| crystal | symmetry | system | method | remark | result |
|---|---|---|---|---|---|
| wurtzite aluminium nitride | P6₃mc | Zr_{Al}-Ga_{Al} pair, charge +1, atom: Zr with 5 N at 2.04 to 2.90 Å, part of the defect | PBEsol ΔSCF on r²SCAN geometries | such values missed their lab check, which had only other elements | core-level Zr 3d binding-energy shift (relative to Zr on Al's site at charge +1) -0.05 eV |
| a-ZrO₂-coated a-Al₂O₃ | - | Zr atom (bonded to 6 O at 1.94 to 2.64 Å; 2.1 Å from the defect's centre; 4.6 Å into the amorphous ZrO2 from the interface) at an O vacancy (charge +1; spin moment 1 μB; 5.7 Å into the amorphous ZrO2 from the interface) in a stack | HSE06 ΔSCF | atoms' shifts narrowly missed their lab check; one small model of the interface; the mean of any spin-split line; includes a move of the unpaired electrons, which photoemission may not show | core-level Zr 3d binding-energy shift (relative to the mean line inside the amorphous ZrO2 without the defect) -0.46 eV |